Calculated properties

Calculations on CH₂CHCHCO* dissociation to CHCHCHCO* + H* at the (111) surface of rhodium with rev-vdW-DF2 yield a C-H distance in the transition state (breaking bond) of 1.61 Å, a magnitude of the transition state's imaginary frequency (rigid slab) of 777 cm-1, a net Bader charge on the adsorbate in the transition state of -0.59 e and a zero-point correction to the forward barrier of -0.18 eV.

With ωB97M-V//ωB97X-D3(BJ), we obtain for the gas-phase dissociation Rh(OH)3⁺ → Rh(OH)2⁺ + OH (remark: not checked against measurements; a ground state's spin is unsure) a dissociation energy at 0 K of 2.49 eV.

Calculations on Al on Hf's site next to a vacancy of O in monoclinic HfO2 (P21/c) (charge 0, spin 1/2, on the O site with 3 Hf at a mean 2.08 Å, about C1 symmetry, nucleus: Hf with 6 O at 2.03 to 2.22 Å, with the most spin) with HSE06 (remark: hardly checked against measurements for such a metal; the orbital term is left out, and may be large; the isotropic part lacks core polarization) yield an isotropic ¹⁷⁷Hf hyperfine coupling a of 208 MHz and an axial ¹⁷⁷Hf hyperfine coupling b (A∥ = a + 2b) of 13.9 MHz.

With RPBE-D3//r²SCAN+rVV10, we obtain for NH2 adsorbed on Si(100)-(2×1), with one NH2 and one H on each dimer, and every NH2 on the same side of the row (undissociated, 0.85 molecules/nm²) (remark: not checked against measurements; at best metastable, as a reacted form is lower in r2SCAN+rVV10; a bond of the surface opens) an adsorption energy (negative if bound) of -1.73 eV.

With r2SCAN, we obtain for an O atom (neighbours Zn at 1.83 Å (which has 3 O), Zn at 1.87 Å (4 O), Zn at 1.90 Å (3 O); 3.05 Å from the defect) at an O vacancy (charge +1; the missing O was bonded to 1 Ga and 3 Zn; nearest metals Zn at 1.6 Å, Zn at 1.9 Å, Zn at 2.2 Å, Ga at 3.2 Å and Zn at 3.2 Å) in amorphous Ga-Zn-O with Ga:Zn = 1:2 (remark: not checked against measurements; a learned potential made the glass; this form is never the stable one in HSE06) an isotropic ¹⁷O hyperfine coupling of -69.7 MHz, a principal ¹⁷O hyperfine value (smallest in size) of -58.7 MHz, a principal ¹⁷O hyperfine value (middle in size) of -59.2 MHz and a principal ¹⁷O hyperfine value (largest in size) of -91.2 MHz.

With r²SCAN+rVV10, we obtain for one bismuth atom on free-standing graphene with a six-atom hole (one ring) whose 6 rim atoms each carry one fluorine atom (at its adsorption site) (remark: this method missed its lab check) a distance from the sheet's mid-plane of 4.05 Å.

With ωB97M-V//r²SCAN+rVV10, we obtain for the reaction Ti* + 4 CH3OH(g) → Ti vacancy holding 4 H + Ti(OCH3)4(g) at a top Ti atom (originally bonded to 5 O) on clean (101) surface of anatase TiO₂ (1.55 nm² surface cell) (remark: r2SCAN+rVV10 missed its lab check on which materials etch) an overall reaction energy per atom removed of -0.53 eV.

With scalar-relativistic r²SCAN, we obtain for a pair of neutral Ca and Fe atoms in vacuum (lowest state found, referenced to the free atoms) (remark: not checked against measurements) an interaction energy (0.2 Å apart) of 9802.8 eV, an interaction energy (0.25 Å apart) of 6094.6 eV, an interaction energy (0.3 Å apart) of 3928.3 eV, an interaction energy (0.35 Å apart) of 2627.6 eV, an interaction energy (0.4 Å apart) of 1831.2 eV and an interaction energy (0.45 Å apart) of 1327.5 eV.

Calculations on the reaction Si-N + H2O → Si-OH + H-N of one molecule with one Si-N bond in amorphous Hf2Si2O5N2 (at one 1.7 Å bond picked as typical, with the attacked Si bonded to 2 O and 2 N, and the leaving N to 3 Si at angles of 122° and 123° to the bond, at the transition state) with r²SCAN+rVV10 (remark: a learned potential made the glass; other bonds change too; the highest of 2 saddles; the attacked bond doesn't fully break; a higher saddle may lie on the way) yield a distance from the attacked Si to the leaving N of 1.80 Å, a distance from the attacked Si to the molecule's O of 2.21 Å, a distance from the molecule's O to the transferred H of 1.81 Å and a distance from the leaving N to the transferred H of 1.06 Å.

With r²SCAN+rVV10, we obtain for antipolar orthorhombic (Pbca) HfO₂ doped with 18.8 cat.% Nd, charge-compensated by oxygen vacancies on 4.69% of the O sites (zero stress, one Hf₂₆Nd₆O₆₁ special quasirandom structure (SQS)) (remark: the antipolar phase is strongly distorted) an effective coordination number of Nd of 6.7, a mean bond length of Nd of 2.364 Å, an effective coordination number of Hf of 6.5, a mean bond length of Hf of 2.131 Å, an effective coordination number of O of 3.3 and a mean bond length of O of 2.156 Å.

With one-shot HSE06 on r²SCAN+rVV10 orbitals and geometries, we obtain for an isolated slab with 5 metal-atom layers built from bulk P21/c ZrO₂ in the (1̄11) orientation (3 NH₃(ads) per side per cell, cell area 44 Å²) (remark: not checked against measurements; sensitive to the arrangement of H; the k-mesh can miss a band edge) an electron affinity (from the bulk band edge, mean of both faces) of 0.04 eV.

Calculations on tBuNHNH2 adsorbed on hydroxylated α-Al2O3(0001), with 15.3 bridging OH per nm² (undissociated, 0.73 molecules/nm²) with r²SCAN+rVV10 yield a net Bader charge on the adsorbate of 0.03 e and a vacuum level shift on adsorption of -0.29 eV.

With r²SCAN+rVV10, we obtain for the etch step (*Ge)2GeCl2 + HCl(g) → (*Ge)GeCl3 + *GeH (HCl breaking the Ge-Ge back bond; once the site has reacted with 1 Cl2) on Ge(100) 2×1 with both atoms of every dimer bearing one Cl (1.28 nm² surface cell) (remark: includes the strain of a crowded layer) a zero-point correction to the activation barrier (from the adsorbed state) of -0.02 eV, a zero-point correction to the transition-state energy (relative to the separated reactants) of 0.01 eV, a zero-point correction to the adsorption energy before reaction of 0.03 eV and a zero-point correction to the reaction energy (from the separated reactants to the product) of 0.06 eV.

Calculations on bis(cyclopentadienyl)dimethylhafnium adsorbed on a full inhibitor layer of (dimethylamino)trimethylsilane (bound by SiMe3(NMe2) + H* → SiC3H9* + C2H7N; 2.8 per nm²) on amorphous SiO₂ with 4.1 OH per 100 Å² of surface (in-plane cell area 1.45 nm², pressure of the gas 10 Pa) with transition-state theory on HSE06-D3(BJ)//r²SCAN+rVV10 (remark: not checked against measurements; one patch of a glass that a learned potential made; the slab has a lower form; with estimated vibrations) yield a log10 of the equilibrium fractional coverage by the intact molecule, ignoring reactions (250 °C) of -8.6.

Calculations on the Ge interstitial in monoclinic ordered Hf₀.₅Zr₀.₅O₂ (#7) (ordered alloy, at the energy minimum of the migration path) with PBEsol (remark: a rival form or path lies close; not checked against measurements) yield a relaxation volume (charge 0) of 14.9 Å³.

With PBEsol on r²SCAN+rVV10 geometries, we obtain for an Y_Hf–V_O pair at the 180° domain wall lying in the (010) plane of the polar o-phase (Pca2₁) of Hf₀.₅Zr₀.₅O₂ (tetragonal motif retained, polar layers lined up, [001] layered cation order, net defect charge +1 e, frac. coords (0, 0, 0) and (-0.25, -0.25, 0.25) in the nonpolar parent, O site (CN 3), 53 Å² of DW per defect, DW migration via O displacement within its own cation tetrahedron) (remark: not checked against measurements; the wall slides freely from some places; only estimated from the clean wall's barrier; uncorrected for its images' field, which can attract the wall) a highest overall climb for the wall to pass the defect (easier direction) of 1.254 eV and a highest overall climb for the wall to pass the defect (harder direction) of 1.316 eV.